InGaZnO₄ in the amorphous state, O atom (bonded to 1 In, 1 Ga and 2 Zn; 3.50 Å from the defect) at interstitial H (charge -1; as a hydroxyl; nearest metals Ga at 2.4 Å, Ga at 2.5 Å, Zn at 2.8 Å, Ga at 2.9 Å and Ga at 3.1 Å)
functional: r2SCAN
remark: not checked against measurements; a learned potential made the glass; metals trap two of the electrons, and in HSE06 such forms are almost never as stable as charge +1; without the cell's charged background, about 0.2 eV higher per unit of positive charge; with the core hole its sign may differ
initial-state oxygen 1s core-electron binding energy minus its mean value in the film without defects: 0.05 eV
initial-state O 1s core-level binding energy shift relative to the same atom in the defect-free structure: 0.02 eV

a-In–Ga–Zn–O with cation ratio In:Ga:Zn = 4:2:3, O atom (bonded to 2 In and 2 Zn; 3.70 Å from the defect) at interstitial H (charge -1; as H on metal; nearest metals In at 1.9 Å, In at 1.9 Å, Zn at 3.5 Å, Zn at 3.5 Å and In at 3.6 Å)
functional: r2SCAN
remark: not checked against measurements; a learned potential made the glass; usually not the lowest form at this charge; includes a lasting rearrangement of the glass; without the cell's charged background, about 0.2 eV higher per unit of positive charge; with the core hole its sign may differ
initial-state oxygen 1s core-electron binding energy minus its mean value in the film without defects: 0.11 eV
initial-state O 1s core-level binding energy shift relative to the same atom in the defect-free structure: -0.24 eV

a-In–Ga–Zn–O with cation ratio In:Ga:Zn = 2:1:1, O atom (bonded to 1 In and 2 Ga; to 2 In and 2 Ga without the defect; 2.95 Å from the defect) at interstitial H (charge -1; as a hydroxyl; nearest metals In at 2.5 Å, Zn at 2.6 Å, Ga at 2.6 Å, In at 2.6 Å and In at 3.0 Å)
functional: r2SCAN
remark: not checked against measurements; a learned potential made the glass; it may ionize in a larger cell; metals trap two of the electrons, and in HSE06 such forms are almost never as stable as charge +1; includes a lasting rearrangement of the glass; without the cell's charged background, about 0.2 eV higher per unit of positive charge; with the core hole its sign may differ
initial-state oxygen 1s core-electron binding energy minus its mean value in the film without defects: 0.41 eV
initial-state O 1s core-level binding energy shift relative to the same atom in the defect-free structure: -0.41 eV

amorphous In-Ga-Zn oxide (In:Ga:Zn = 1:3:2), O atom (bonded to 1 In and 2 Ga; 3.04 Å from the defect) at interstitial H (charge -1; as H on metal; nearest metals Zn at 1.6 Å, In at 2.1 Å, Ga at 2.4 Å, Ga at 3.1 Å and Ga at 3.2 Å)
functional: r2SCAN
remark: not checked against measurements; a learned potential made the glass; usually not the lowest form at this charge; includes a lasting rearrangement of the glass; without the cell's charged background, about 0.2 eV higher per unit of positive charge; with the core hole its sign may differ
initial-state oxygen 1s core-electron binding energy minus its mean value in the film without defects: 0.17 eV
initial-state O 1s core-level binding energy shift relative to the same atom in the defect-free structure: 0.16 eV